Computed values

Formula	Symmetry	Theory	ħω_p [eV]	√⟨v_F²⟩ [×10⁵ m/s]	Product of resistivity and mean free path [×10⁻¹⁶ Ω m²]	Minimum plasma energy ħω_p [eV]	Highest plasma frequency ω_p in any direction [eV]	ρ × λ (best axis) [×10⁻¹⁶ Ω m²]	measured
AlNi3Mg2	R-3m, #166	DFT (r2SCAN)	3.94	4.85	15.8	3.36	4.89	10.5	-
ZnCuNi6	P-6m2, #187	DFT (r2SCAN)	5.25	4.10	8.86	5.08	5.33	8.74	-
platinum monoboride (PtB)	R-3m, #166	DFT (r2SCAN)	3.80	5.74	23.4	2.38	4.35	19.4	-
Au2Rh3Ba8	C2/m, #12	DFT (r2SCAN)	1.78	2.99	51.5	1.59	1.96	46.1	-
CrMo2Ge	P42/mmc, #131	DFT (r2SCAN)	4.33	4.47	12.0	4.31	4.37	11.7	-
Sr5Si3	I4/mcm, #140	DFT (r2SCAN)	1.41	2.84	73.1	0.61	1.67	51.2	-
Mg8La5Si8	C2/m, #12	DFT (r2SCAN)	1.39	2.54	72.5	0.91	1.96	41.6	-
Ni9NbY2	P4/mmm, #123	DFT (r2SCAN)	3.15	5.09	28.1	3.08	3.19	25.6	-
Al24Pt9Er4	P-1, #2	DFT (r2SCAN)	3.30	6.26	29.9	2.05	3.83	23.2	-
Pt2Pd8Ir	C2/m, #12	DFT (r2SCAN)	4.62	2.98	8.58	4.34	4.94	7.62	-
Ta4AuAlC2	P-6m2	DFT (r2SCAN)	3.85	5.01	17.6	2.24	4.44	13.1	-
AgHf2ScN	P4/mmm, #123	DFT (r2SCAN)	3.27	4.47	21.3	2.65	3.54	19.1	-
Ga5Ni2Hf4	P2/m, #10	DFT (r2SCAN)	3.79	4.61	16.7	2.99	4.74	11.3	-
gold (Au)	I4/mmm, #139	DFT (r2SCAN)	9.22	14.8	8.54	9.10	9.46	7.97	Au (Fm-3m): plasma energy = 8.83 eV (optical constants)
SnPd3Sb	Cm, #8	DFT (r2SCAN)	4.82	6.83	15.1	3.92	5.34	13.1	-
LaY5P6	C2/m	DFT (r2SCAN)	1.38	5.08	135	1.37	1.38	135	-